DFT (PBEsol) predicts that CdAl₂SeTe₃ (P1) (+1.5% strain applied along the [010] axis) has a static dielectric constant ε0 of 10.6.

r²SCAN+rVV10 gives Au₂RuBr₆ (R3̄) a net spin moment of 0.22 μ_B/atom.

DFT (PBEsol) predicts that zinc-blende BeS (+1% strain applied along the [110] axis) has a calculated direct gap Eg,dir of 5.494 eV.

vdW-DF2 predicts that TaCuZn₂ (P4mm) has a mean atomic volume of 16.2 Å3/atom.